With DFT-r2SCAN, we obtain for tetragonal V2Fe3Al (space group P4/mmm, No. 123) a net spin moment of 0.17 μB/atom. With PBEsol+DMFT, we obtain for hexagonal ordered NiGa0.5Al0.5 (space group P6_3/mmc, No. 194) a highest long-lived on-site d-electron moment in the paramagnetic (PM) phase of 0.042 μ_B, a largest unscreened (instantaneous) d-shell local moment of 0.969 μ_B and a mass enhancement m*/m of 1.211. Calculations on rhombohedral Ag4SrP2 (space group R-3m, No. 166) with DFT-PBEsol yield a lowest Γ-point phonon frequency excluding acoustic modes (imaginary reported as negative) of 53.36 cm^-1. With DFT-r2SCAN, we obtain for BaSrAl4O8 (space group P-31m) a hole effective mass (harmonic mean over directions) of 2.357 mₑ. With GW (G0W0@PBE), we obtain for rhombohedral RbBaSrO6Br (space group R3m, No. 160) (on the lattice of RbBaSrO6I) a computed lowest direct band-gap energy E_dir of 2.988 eV. Calculations on tetragonal BeMgCd2Te4 (space group P-42m, No. 111) (+1.6% biaxial strain in the (001) plane) with DFT-PBEsol yield a lowest Γ-point phonon frequency excluding acoustic modes (imaginary reported as negative) of 37.51 cm^-1, an average electronic part of the relative permittivity of 7.727 and a static refractive index n(0) averaged over directions of 2.780. With DFT-HSE06, we obtain for monoclinic ordered Hf0.5Zr0.5GeO4 (space group Cm, No. 8) (at 20 GPa) a computed VBM–CBM gap of 6.11 eV. Calculations on tetragonal WPtCu (space group P4/nmm, No. 129) with PET-OMat-S (machine-learned potential) (remark: without LO-TO splitting) yield a top zone-centre optical mode of 221 cm^-1. With DFT-r2SCAN, we obtain for orthorhombic ordered GaP0.25As0.25Sb0.5 (space group Pmm2, No. 25) (remark: without LO-TO splitting) a top zone-centre optical mode of 331 cm^-1. Calculations on LiAgHgSiSe3Te (space group P1) with optB88-vdW yield a ΔHf of -0.41 eV/atom. With DFT-r2SCAN, we obtain for monoclinic Co5Si (space group P2/m, No. 10) an atomic volume of 10.9 Å^3/atom. With DFT-PBEsol, we obtain for tetragonal Cu2ZnI4 (space group P-42m, No. 111) an atomic volume of 29.7 Å^3/atom. Calculations on CuScTe2 (space group I-42d) with DFT-PBEsol yield a hole effective mass (harmonic mean over directions) of 1.604 mₑ, a Hill-averaged shear modulus GH of 6.44 GPa, a Hill Young's modulus EH of 18.55 GPa, an elastic stiffness c11 of 63.02 GPa and an elastic stiffness c12 of 47.66 GPa. With r²SCAN+SOC, we obtain for orthorhombic Ti2CuAl3 (space group Cmmm, No. 65) (on the lattice of Ti2PtAl3) a DOS within ~0.2 eV of EF of 0.502 states/eV per atom. Calculations on monoclinic Cs2Al2As2S (space group C2/m, No. 12) (at 4 GPa) with PET-OMat-S (machine-learned potential) (remark: without LO-TO splitting) yield a top zone-centre optical mode of 442 cm^-1. Calculations on monoclinic Au2Cu (space group C2/m, No. 12) with DFT-r2SCAN yield a DOS within ~0.4 eV of EF of 0.284 states/eV per atom.